First-principles data

Compound; Space group; Case; Functional; Remark; Result
tetragonal Al3Ta; I4/mmm, #139; pair made of the carbon interstitial and a vacant aluminum site, V_Al on the 2b site, D0₂₂ type; r2SCAN; not checked against measurements; "E_f − E_f,min for C sites, Al-rich limit bounded by zero native defect formation energy 0.98 eV; E_f − E_f,min for C sites, Ta-rich limit bounded by zero native defect formation energy 0.15 eV; E_f − E_f,min for C sites at mid-range chemical potentials 0.57 eV"
α-cristobalite SiO2(101) slab bearing 4.9 single silanols (≡Si-OH) per square nanometer of surface; -; band of the O-H stretch of weakly hydrogen-bonded OH bonded to Si (2 modes per cell) at the reacting site after the step O-SiMe3* + HfCl4 → O-HfCl3* + SiMe3Cl (earlier: SiMe3(NMe2) binds at O-H and loses NMe2 as HNMe2), supercell cross-section 1.6 nm²; r2SCAN+rVV10; the product may have lower forms; "average length of the bonds undergoing the stretching vibration 0.963 Å; bond-parallel Cartesian force constant k_∥ between the two bonded atoms 49.1 eV/Å²; hydrogen-bond length from H to Cl or O 2.53 Å"
Pt_2 on hydroxylated m-HfO2(-111) (2.3 terminal and 2.3 bridging OH groups per nm²); -; adsorbed without reacting with the surface; r2SCAN+rVV10; "this method missed its lab check; rests on an intact structure that is metastable against reacting with the surface"; flat-lying to heaped or upright conversion energy 0.70 eV
hydroxylated β-Ga2O3(010) surface with 5.8 terminal and 5.8 bridging OH groups per nm²; -; "surface Ga atom (bonded to 4 O, and to F of the adsorbate; 1.9 Å below the adsorbate-free surface's top heavy atom) beside reacted HF (split into F (on Ga) and H2O (with OH from the slab, with no bond to the surface)), coverage = 0.73/nm2"; r2SCAN on r2SCAN+rVV10 geometries; other products may be lower; "ground-state Bader charge of Ga 1.99 e; final-state partial charge on Ga from Bader analysis, including the charge of the core hole 2.39 e"
F-43m ZnSe containing 6.9×10²⁰ cm⁻³ of I_Se defects (3.12% of Se sites); -; neutral dopants in a periodic supercell, undoped r2SCAN lattice parameters, without SOC; LAK on r2SCAN geometries; the same calculation in HSE06 missed its lab check; calculated doping-induced change in the separation of the host-like conduction and valence band edges 0.025 eV
rock salt AlN with Mg on 8.33% of the cation sites and Sn on 8.33% of the cation sites; -; stress-free, one quasi-random Al40Mg4Sn4N48 cell; HSE06 on r2SCAN+rVV10 geometries; the same calculation in r2SCAN+rVV10 missed its lab check; total energy relative to the wurtzite structure 302.8 meV per formula unit
the reaction MoO2Cl2* → MoOCl2* + O* on Si-terminated Mo3Si(110) precovered with 3.7 N(CH3)2 per nm²; -; 1.35 nm² cell; rev-vdW-DF2; "this method missed its lab check on clean surfaces' barriers; the layer rearranges into a higher form than its reference, and a lower one may exist; the search may have missed a lower arrangement of the layer"; "activation energy from the adsorbed reactant 0.60 eV; saddle-point energy with respect to the gaseous reactant -1.93 eV; transition-state energy relative to that on the clean surface, both referenced to the gas phase 0.32 eV"
tetragonal (P42/nmc) Hf0.75Zr0.25O2 with Sc on 12.5% of the cation sites and compensating vacancies on 3.12% of the O sites; -; stress-free, one quasi-random Hf21Zr7Sc4O62 cell; HSE06 on r2SCAN+rVV10 geometries; not checked against measurements; "shift of the highest occupied level from its position in the polar Pca2_1 phase, using anion alignment -0.07 eV; conduction-band-minimum shift from the polar Pca21 phase's value, anion-aligned 0.32 eV"
bare Ir(111); -; band of the Ir-C stretch of CH2 bonded to C and Ir (one mode per cell) at the reacting site after the step ZnEt2 → ZnEt* + Et*, 1.0 nm² cell; r2SCAN+rVV10; the product may have lower forms; average length of the bonds undergoing the stretching vibration 2.128 Å
wurtzite GaN; -; pair made of a manganese atom occupying a gallium lattice site and a native nitrogen interstitial, charge -1, spin 2, about Cs symmetry, nucleus: Ga with 4 N at 1.91 to 1.97 Å, 3.26 Å from the atom with the most spin; HSE06; the isotropic part lacks core polarization; "smallest-magnitude principal value of the ⁶⁹Ga hyperfine tensor 6.00 MHz; ⁶⁹Ga principal hyperfine coupling constant (second largest in magnitude) 6.89 MHz; ⁶⁹Ga A-tensor eigenvalue of largest magnitude 8.48 MHz"
aqueous In-P scission with OH⁻ as the etching species (In(OH)2(H2O)-PH2 cluster for InP); -; 1 further explicit water, etchant at 1 mol/L, a second alternative to the lowest path found, hydrolysis; DLPNO-CCSD(T)/CBS//B3LYP-D4 plus ωB97M-V/SMD solvation; "this method missed its lab check; the metal has fewer neighbors than in many solids, so may react far more easily than its film; the metal may hold too few waters; with so few waters the barrier may be far off; ωB97M-V's barriers on metals are below measured ones"; Gibbs free energy of activation ΔG‡ at 25 °C for the greatest climb from the reactants or any previously reached minimum 126.9 kJ/mol
In2O3 with an amorphous structure; -; O atom (bonded to 4 In at 2.10 to 2.53 Å), pristine structure from quench run 6; r2SCAN with semicore states; "such values missed their lab check; a learned potential made the glass"; oxygen-17 quadrupolar coupling C_Q 1.27 MHz
surface reaction CH3Br* → CH3* + Br* on aluminum-terminated D023-ZrAl3(110); -; -; rev-vdW-DF2; -; "C-Br separation at the saddle point for the dissociating bond 2.49 Å; rigid-slab imaginary frequency at the first-order saddle point, given as a positive number 203 cm⁻¹; net Bader charge of the adsorbate at the transition state -0.63 e; zero-point energy contribution to the forward activation barrier -0.10 eV"
diamond(100)-(2×1) with one H per dimer atom, HF coverage 1.0 nm⁻²; -; 1.01 nm^2 surface supercell; HSE06//r2SCAN+rVV10; "a rebuilt layer, which a real surface needn't reach; r2SCAN+rVV10 missed its lab check on level shifts"; change in vacuum level on surface modification, aligned to the potential in the slab interior 0.26 eV
zincblende GaP; F-43m, #216; pair made of a silicon atom occupying a gallium lattice site and a vacant gallium site, charge +1, spin 3/2, about Cs symmetry, nucleus: P with 1 Si at 2.26 Å and 2 Ga at 2.40 Å, 3.87 Å from the atom with the most spin; r2SCAN on HSE06 geometries; the ground state is unsure; spin-up minus spin-down electron count in the atom's Voronoi cell 0.264 electrons
cubic RuAl; Pm-3m, #221; niobium atom occupying an aluminum lattice site; PBEsol on r2SCAN geometries; not checked against measurements; heat of solution of niobium (references: bulk Nb and bulk Al) -0.12 eV